crystal  symmetry  case  theory  remark  isotropic ¹⁷⁷Hf hyperfine coupling a [MHz]  axial ¹⁷⁷Hf hyperfine coupling b (A∥ = a + 2b) [MHz]
HfO2  Pca21  Al on Hf's site next to interstitial H, charge +1, spin 1/2, about C1 symmetry, nucleus: Hf with 7 O at 2.08 to 2.28 Å, 3.46 Å from the atom with the most spin  DD-PBE0 on HSE06 geometries  a lower, rearranged state exists; the electron may be partly the host's own; the isotropic part lacks core polarization  -9.98  -0.30